First-principles data

1. zinc-blende AlAs, vacancy on the As sublattice next to a C dopant on an As site, most stable geometry for each charge state: HSE06 (remark: the pair may not be bound; not checked against measurements) transition level above valence band (0/-2) 1.69 eV, pressure coefficient of the transition level's height above the valence band (0/-2) -30 meV/GPa, pressure coefficient of the transition level's depth below the conduction band (0/-2) 9 meV/GPa
2. HfO2 (Pca21), interstitial N: G₀W₀@r2SCAN + r2SCAN relaxation energies (remark: a lower state may be missing; a charge may not be stable; the host's gap may be too narrow; not converged with the cell's size; not checked against measurements) transition level above valence band (+3/+2) 1.62 eV, transition level above valence band (+2/+1) 1.12 eV
3. wurtzite ZnO (P63mc), Sb on Zn's site: r2SCAN with HSE06 band edges + a hydrogenic model with r2SCAN's band mass (remark: the host's gap may be too narrow) transition level above valence band (+1/0) 2.51 eV, transition level below conduction band (+1/0) 0.03 eV
4. zinc-blende InP, Mn dopant on an In site: HSE06 (remark: may be too deep; less sure for a partly filled d or f shell; this method missed its lab check) transition level above valence band (0/-1) 0.23 eV, transition level below conduction band (0/-1) 1.19 eV [experiment: InP (F-43m): defect level above the valence band = 0.27 eV (for Mn, acceptor), defect level above the valence band = 0.21 eV (for Mn, acceptor, isolated substitutional, temperature-dependent resistivity and Hall)]
5. adsorbed Ti adatom on a free-standing single puckered layer of SnS: rev-vdW-DF2 (remark: the same atoms are lower as another defect; an unsure charge correction; such values missed their lab check) transition level above valence band (+2/+1) 0.27 eV, transition level below conduction band (+2/+1) 1.24 eV, transition level relative to the vacuum level (+2/+1) -4.53 eV
6. substitutional V at the W site in freestanding monolayer 2H-WSe2 under 4% biaxial tensile strain: HSE06 (remark: such values missed their lab check) transition level above valence band (+1/0) -0.11 eV, transition level below conduction band (+1/0) 1.60 eV, transition level relative to the vacuum level (+1/0) -5.71 eV, transition level above valence band (0/-1) 0.75 eV, transition level below conduction band (0/-1) 0.74 eV, transition level relative to the vacuum level (0/-1) -4.85 eV
7. diamond cubic Si, substitutional Ni dopant, most stable geometry for each charge state: HSE06 (remark: the spin is unsure) transition level above valence band (+1/0) 0.12 eV, pressure coefficient of the transition level's height above the valence band (+1/0) -11 meV/GPa, pressure coefficient of the transition level's depth below the conduction band (+1/0) -7 meV/GPa [experiment: Si (Fd-3m): defect level above the valence band = 0.16 eV (for Ni, substitutional, donor (+/0), activation enthalpy, DLTS)]
8. Cu_Sn in free-standing monolayer 1T-SnS2: dielectric-dependent range-separated hybrid r2SCAN (remark: the defect holds the carrier little better than the perfect sheet does; the same atoms are lower as another defect; a charge is only barely stable; such values missed their lab check) transition level above valence band (+2/+1) 0.66 eV, transition level below conduction band (+2/+1) 2.93 eV, transition level relative to the vacuum level (+2/+1) -7.37 eV
9. Ga1 In1 O4 Zn1 (P2/m), interstitial Ga, ordered cation arrangement, net magnetization 1 μB (q = +2), 0 μB (q = +1), local-minimum rather than ground-state structure for q = +1: DD-r2SCAN (remark: one charge is never the lowest (negative U); the same atoms are lower as another defect) transition level above valence band (+2/+1) 3.37 eV, transition level below conduction band (+2/+1) 0.72 eV
10. beta-Si3N4 (P63/m), Se dopant on a N site, 2c Wyckoff site, 3 Si neighbors, mean distance 1.73 Å: HSE06 (remark: the host's gap may be too narrow; this method missed its lab check) transition level above valence band (+2/+1) 0.34 eV, transition level below conduction band (+2/+1) 5.43 eV, transition level above valence band (+1/-1) 3.73 eV, transition level below conduction band (+1/-1) 2.04 eV
11. tellurantimony (Sb2Te3), interstitial O atom: HSE06 (remark: an unsure finite-size correction; a lower state may be missing; spin-orbit coupling matters here, and is left out; this method missed its lab check) transition level above valence band (0/-2) 0.06 eV, transition level below conduction band (0/-2) 0.37 eV
12. zinc-blende ZnTe, Sb dopant on a Zn site: r2SCAN+rVV10 with HSE06 band edges (remark: spin-orbit coupling matters here, and is left out; a charge may not be stable) transition level above valence band (+2/+1) 0.10 eV, transition level below conduction band (+2/+1) 2.23 eV, transition level above valence band (-1/-2) 2.21 eV, transition level below conduction band (-1/-2) 0.11 eV
13. 4H-SiC, Ta dopant on a Si site, most stable geometry for each charge state: HSE06 (remark: not checked against measurements) transition level above valence band (+1/0) 2.50 eV, pressure coefficient of the transition level's height above the valence band (+1/0) 7 meV/GPa, pressure coefficient of the transition level's depth below the conduction band (+1/0) -5 meV/GPa
14. GaAl7N8 (Cm), Cr on Al's site, an ordered alloy, on the 4b site with 4 N neighbours at a mean 1.89 Å: G₀W₀@r2SCAN + r2SCAN relaxation energies (remark: less sure for a partly filled d or f shell; a charge may not be stable; an unsure finite-size correction; the host's gap may be too narrow; not converged with the cell's size; not checked against measurements) transition level above valence band (+3/+2) 0.29 eV
15. tin atom replacing sulfur in a free-standing 2H-WS2 monolayer: HSE06 (remark: such values missed their lab check) transition level above valence band (-1/-2) 2.63 eV, transition level below conduction band (-1/-2) -0.27 eV, transition level relative to the vacuum level (-1/-2) -3.48 eV
16. wurtzite GaN (P63mc), vacancy on the N sublattice next to an O dopant on a N site, most stable geometry for each charge state: r2SCAN (remark: the pair may not be bound; its two charges lie on unlike sites or axes; not checked against measurements) transition level above valence band (+2/+1) 1.83 eV, pressure coefficient of the transition level's height above the valence band (+2/+1) -10 meV/GPa, pressure coefficient of the transition level's depth below the conduction band (+2/+1) 46 meV/GPa